DFT results

Compound & Space group & Theory & Result \\
\hline
rhombohedral Cd$_{5}$S$_{7}$SeZn$_{3}$ & R3m, no. 160 & PBE+D3 & electron effective mass 0.13 electron masses \\
rock-salt indium(III) nitride & - & PBE+rVV10L & density of states within about 0.2 eV of the Fermi level 0.014 states/eV per atom; shear modulus (Hill average) 96.89 GPa; Young's modulus (Hill average) 243.3 GPa; elastic constant C11 264.1 GPa; elastic constant C12 116.5 GPa; elastic constant C44 116.2 GPa \\